Compound, System, Method, Remark, c-axis strain ε_c for an unconstrained cell [%], Strain ⊥ c expected on cell optimisation [%], Fractional lattice constant change divided by dopant number density [Å³], Calculated strain-induced band-gap shift (dopant lattice strain only) [eV]
4H-SiC (space group P6₃mc) in which Mg replaces 6.25% of the C atoms (3.0×10²¹ cm⁻³), "periodic array of neutral dopants, site beside 4 Si (quasi-cubic), at the undoped r2SCAN lattice, site symmetry 1", r2SCAN meta-GGA, "not checked against measurements; the structure may be peculiar to so small a cell; another form is close in energy, and other methods may prefer it", 2.556, 0.776, 4.53, -0.088